Calculations on an O atom (bonded to 1 Ga and 3 Zn; 3.05 Å from the defect) at an O vacancy holding one H (charge +1; as H on metal; the missing O was bonded to 4 Zn; nearest metals Zn at 1.9 Å, Zn at 2.1 Å, Zn at 2.4 Å, Zn at 2.8 Å and Zn at 2.9 Å) in amorphous phase of In-Ga-Zn-O with 1:1:4 cation stoichiometry with HSE06 on r2SCAN geometries (remark: such values missed their lab check; a learned potential made the glass) yield a ¹⁷O quadrupolar coupling constant C_Q of 3.09 MHz.
With r2SCAN+rVV10, we obtain for polar orthorhombic (Pca21) HfO2 with Mg on 3.12% of the cation sites and compensating vacancies on 1.56% of the O sites ((111) film at -1% biaxial strain, one quasi-random Hf31MgO63 cell, uniform polarization reversal with oxygen crossing the cation planes, through Pbcm) (remark: this method missed its lab check; real films switch at far lower fields) an intrinsic E$_c$ from the steepest slope of the path (forward) of 17.3 MV/cm and a backward-switching intrinsic E$_c$, from the steepest gradient of the energy–polarization path of 17.2 MV/cm.
Calculations on SiH$_2$Cl$_2$ adsorbed on a bare GaN(10$\bar{1}$0) slab (non-dissociative adsorption, θ = 1.01 nm⁻²) with r2SCAN+rVV10 (remark: not checked against measurements; at best metastable, as a reacted form is lower in r2SCAN+rVV10) yield an E$_{slab}$+ads − E$_{slab}$ − E$_{ads}$,free of -0.75 eV.
Calculations on gaseous Mo(C6H6)(CO)3 (name: (benzene)tricarbonylmolybdenum) with ωB97M-V without VV10//ωB97X-D3(BJ) (remark: not checked against measurements) yield a mean electronic polarisability at zero frequency of 22.5 Å³.
With DFT-PBEsol, we obtain for S substituting for Ni at the (110) twin boundary in MnP-type NiSi (one solute atom per 0.68 nm²) (remark: not checked against measurements) an energy of the solute at its most stable segregation site minus that on a substitutional site in bulk NiSi of -0.62 eV.
With harmonic transition-state theory on r2SCAN+rVV10//rev-vdW-DF2, we obtain for the reaction MoCp(CO)2* → MoCp(CO)* + CO* on Mo(110) (remark: the same calculation in rev-vdW-DF2 missed its lab check on barriers; close to its periodic image, so may depend on the cell's size) a log10 of the site-normalized backward rate constant in s⁻¹ at unit coverages, 300 °C of 10.1.
With DFT-r2SCAN, we obtain for Si substituting for C at the (110) antiphase boundary in cubic carborundum (F$\bar{4}$3m, cubic) (with an in-plane translation away from the ideal structure, q = 0) (remark: not checked against measurements; the reference site may not be converged) a segregation energy at the site closest to the fault plane (negative = bound) of -2.626 eV.
Calculations on gaseous TiOCl (name: chlorooxotitanium) with binary-encounter-Bethe (BEB) theory on Hartree-Fock orbitals with an ωB97M-V threshold (remark: not checked against measurements; its ionization threshold is unsure; Hartree-Fock's electronic state may differ from DFT's) yield a 10 eV total electron ionisation (EI) cross-section of 0.0771 Å², a 12 eV total electron ionisation (EI) cross-section of 0.222 Å², a 15 eV total electron ionisation (EI) cross-section of 1.35 Å², a 20 eV total electron ionisation (EI) cross-section of 3.30 Å², a 30 eV total electron ionisation (EI) cross-section of 5.70 Å² and a 50 eV total electron ionisation (EI) cross-section of 7.69 Å².
With r2SCAN+rVV10, we obtain for MeCHO adsorbed on W(110), with half a layer of O in threefold hollows (2×1) (non-dissociative adsorption, θ = 0.88 nm⁻²) a deformation energy of the substrate of 0.25 eV, an adsorbate contribution to the deformation energy of 2.91 eV, an interaction energy of the deformed adsorbate and surface of -4.92 eV and a nonlocal vdW term of the adsorption energy of -0.39 eV.
Calculations on the breakdown of surface-bound CH$_3$OH to adsorbed CH$_3$ and OH fragments on (010)-oriented ScSi (Sc/Si surface termination, unit cell edges c < a < b) with harmonic transition-state theory on rev-vdW-DF2 (remark: this method missed its lab check on barriers) yield a log10 γ at 300 °C, γ = reaction probability per gas-surface collision of -1.8.
Calculations on In at the fcc Cu Σ17(410)[001] symmetric tilt grain boundary (solute on the roomiest Cu site, 0.79 nm² of boundary per solute atom) with DFT-r2SCAN (remark: this method missed its lab check) yield a ΔE$_{seg}$ (bulk Cu substitutional reference, negative = exothermic segregation) of -1.13 eV.
With CCSD(T)//ωB97X-D3(BJ), we obtain for the gas-phase dissociation SnCl2(OH)2 → SnCl2(OH) + OH (remark: not checked against measurements) a BDE at 0 K of 3.78 eV.